Calculated properties

When Al$_\text{Si}$-Sn$_\text{Si}$ in alpha-quartz silica (charge 0, spin 1/2, about C1 symmetry, nucleus: Si with 4 O at 1.59 to 1.62 Å, 3.34 Å from the atom with the most spin) is calculated with r²SCAN on HSE06 geometries (remark: HSE06, which gave the structure, may spread the hole too far; the isotropic part lacks core polarization), the isotropic hyperfine constant a(²⁹Si) is 2.64 MHz and the anisotropic ²⁹Si hyperfine constant b (A∥ = a + 2b) is -0.36 MHz.

When the reaction Si-H* + Al(OMe)3 → Si-Al(OMe)2* + MeOH (ligand exchange on a hydrogen-ended surface) on Si(100)-(2×1), with one H on each dimer atom (1.18 nm² cell) is calculated with HSE06-D3(BJ)//r²SCAN+rVV10 (remark: not checked against measurements), the forward barrier from the adsorbed state is 0.90 eV, the transition state energy E$_{TS}$ referenced to the non-interacting reactants is 0.21 eV, the reverse barrier height measured from the adsorbed product state is 1.00 eV and the overall energy barrier including desorption (largest rise from any state to a subsequent one) is 1.17 eV.

When Ge on Al's site next to N on O's site in α-Al2O3 (R-3c) (charge -1, spin 1/2, about C1 symmetry, nucleus: Al with 6 O at 1.84 to 2.00 Å, 3.42 Å from the atom with the most spin) is calculated with DD-PBE0 on HSE06 geometries (remark: this charge is never the stable one), the ²⁷Al C$_Q$ is -4.43 MHz and the spin density integrated over the atom's Voronoi cell is 0.004 electrons.

We ran r²SCAN+rVV10 on the band of the scissor of NH2 bonded to two Hf (3 modes per cell) at the reacting site before the step N-H* + HfCl4 → N-HfCl3* + HCl on aminated monoclinic HfO2(001), with 3.8 bridging NH2 and 3.8 bridging OH per nm² (1.1 nm² cell) (remark: not checked against measurements) and found that its infrared band strength per cell for out-of-plane polarisation is 67 km/mol.

When SiH3 adsorbed on Si-terminated PtSi(011) (axes b < a < c) precovered with 4.4 PF3 per nm² (A = 1.58 nm²) is calculated with rev-vdW-DF2 (remark: this method missed its lab check on clean surfaces; the layer rearranges into a lower form than its reference; an adsorbed state may be short-lived; the search may have missed a lower arrangement of the layer), the reaction energy of formation from gaseous SiH$_4$ and gaseous H$_2$ is -0.82 eV and the change in adsorption energy relative to the clean surface (positive = weaker binding) is 0.08 eV.

We ran r²SCAN molecular dynamics on a recoiling Sb atom in AlSb (F-43m) (bonded to 4 Al, 144-atom cell at 0 K, kicked along [1 0.08 0.09], 55° from pointing at a bonded neighbour, on a line that passes 1.6 Å from the Al atom 4.9 Å ahead, one trajectory after a recoil of 14.3 eV) and found that its PKA kinetic energy at t = 861.98 fs is 0.25 eV.

When the etch step (*N)SiF3 + FNO(g) → *N(NO) + SiF4(g) (FNO breaking the last Si-N back bond; once the site has reacted with 2 HF) on β-Si$_3$N$_4$(0001) with NH$_2$ and NH coverages of 6.0 and 6.0 nm⁻² (in-plane cell area of 1.50 nm²) is calculated with r²SCAN+rVV10 (remark: this method missed its lab check on barriers; a lower path may exist), the forward barrier from the adsorbed state is 0.45 eV, the transition state energy E$_{TS}$ referenced to the free reactants is -0.15 eV and the backward barrier from a reaction intermediate is 1.54 eV.

We ran r²SCAN on HSE06 geometries on Tc on Ge's site in rutile GeO2 (P42/mnm) (charge 0, spin 3/2, about D2h symmetry, nucleus: O with 3 Ge at 1.88 to 1.91 Å, 3.93 Å from the atom with the most spin, mean of 8 alike) (remark: in a test radical the isotropic part was over 25% off the all-electron value) and found that its isotropic ¹⁷O HFCC is -0.81 MHz and its axial component of the ¹⁷O hyperfine tensor, (A∥ − A$_{iso}$)/2 is -0.27 MHz.